{"compound": "Ti2NbN3", "space_group": "I4/mmm", "system": "(110) surface, 8.6 Å film", "method": "DFT-PBEsol", "vacuum work function [eV]": 2.99}
{"compound": "ordered Ge₀.₅Si₀.₅O₂", "space_group": "Pmn2₁, orthorhombic", "method": "DFT-PBEsol", "static k value": 12.3}